Al₂Cu₂S₃Se (No. 5) by DFT (r2SCAN) (remark: signs depend on the cell's orientation) => ionic part of the EO coefficient r32 0.46 pm/V
MgAl4S7 (Pmn21) by DFT (r2SCAN) (remark: signs depend on the cell's orientation) => ionic part of the EO coefficient r23 0.98 pm/V, ionic part of the EO coefficient r33 -0.55 pm/V, ionic part of the EO coefficient r13 0.65 pm/V, ionic part of the EO coefficient r51 0.77 pm/V, ionic part of the EO coefficient r42 0.11 pm/V